First-principles data

Q: What does DFT (r2SCAN) give for orthorhombic Ca2Rh2Ge (space group Fdd2, orthorhombic)?
A: The imaginary part of the interband dielectric function at 3 eV is 11 and the imaginary part of the interband dielectric function at 5 eV is 5.8.

Task: estimate the DFT (r2SCAN) result for tetragonal BaIrSnGe (space group P4/nmm, tetragonal).
Answer: formation enthalpy -0.6 eV atom⁻¹

Q: What does DFT (r2SCAN) give for monoclinic BiBSe3O9 (space group P21/c, monoclinic)?
A: The electron effective mass along b is 1.3 m₀, the effective mass of electrons at an angle of 26° to the normal of the ab plane is 2.8 m₀ and the electron effective mass me* at 15° to [10−1] is 9.1 m₀.

Q: What does DFT (r2SCAN) give for monoclinic PbCr5Se8 (space group C2/m, monoclinic)?
A: The DOS at the Fermi level is 0.19 per eV per atom.

Task: estimate the hybrid DFT (HSE06) result for Na6H5Cl (space group C2/m).
Answer: calculated band gap Eg 5.1 eV

Q: What does DFT (r2SCAN) give for tetragonal KAgF4 (space group I4/mcm, tetragonal)?
A: The non-SOC r2SCAN band gap is 2.20 eV.

Q: What does DFT (r2SCAN) give for rhombohedral Ag6(PF6)F6 (space group R-3, rhombohedral) (remark: elastically unstable)?
A: The second-order elastic constant C15 is 1.4 GPa.

Q: What does DFT (r2SCAN) give for rhombohedral NaCu3Te2 (space group R-3m, rhombohedral)?
A: The valence-band hole effective mass within the ab plane is 0.87 m₀ and the m*h,∥c is 3.9 m₀.